Computed values

compound; space group; theory; average linear CTE at 300 K (r2SCAN) [×10⁻⁶ K⁻¹]; r²SCAN mean coefficient of linear thermal expansion (CLTE) between 300 and 1000 K [×10⁻⁶ K⁻¹]; r2SCAN-calculated mean Grüneisen constant at 300 K; thermal pressure coefficient αK_T at 300 K calculated with r²SCAN [MPa/K]
B1 Ba1 Cu1 La1 O5; P4bm; r2SCAN, quasi-harmonic to first order; 12.2; 13.4; 1.66; 4.02
lithium barium aluminum germanide LiBa2AlGe2; Ibam; r2SCAN+rVV10, quasi-harmonic to first order; 16.5; 17.2; 1.17; 1.70
ordered Mg0.5Zn0.5O; Pmc21; r2SCAN, quasi-harmonic to first order; 4.7; 6.5; 0.69; 1.85
sodium niobium oxide NaNb3O8; P21/c; r2SCAN, quasi-harmonic to first order; 7.7; 8.8; 0.91; 2.33